Q: What does r2SCAN give for Rh₅Cu₂SiB₂ in P4/mbm, #127?
A: The interband imaginary permittivity ε″ at 3 eV is 13 and the interband imaginary permittivity ε″ at 5 eV is 7.7.

Task: estimate the r2SCAN result for V₂CrRh in P4/mmm, #123.
Answer: interband imaginary permittivity ε″ at 3 eV 26 and interband imaginary permittivity ε″ at 5 eV 11